r2SCAN gives a (010)-oriented surface of Hg2ZnS3 [Cmc2_1] (10.5 Å thick layer) a γ_surf of 0.29 J/m2.
HSE06 gives a (001)-oriented surface of HfCrAl4 [Pmma] (19.7 Å thick layer) (remark: doubtful: it includes the strain energy of another functional's geometry) a γ_surf of 0.82 J/m2.